Computed values

Task: estimate the LAK on r2SCAN geometries result for a Ga atom (bonded to 5 O; 3.83 Å from the defect) at an O vacancy holding one H (charge +1; as H on metal; the missing O was bonded to 3 In; nearest metals In at 1.9 Å, In at 2.2 Å, In at 2.3 Å, Ga at 2.9 Å and Ga at 3.5 Å) in amorphous InGaZnO₄ generated with a cooling rate of 3 K/ps (remark: such values missed their lab check; a learned potential made the glass).
Answer: quadrupole coupling C_Q of ⁷¹Ga 4.9 MHz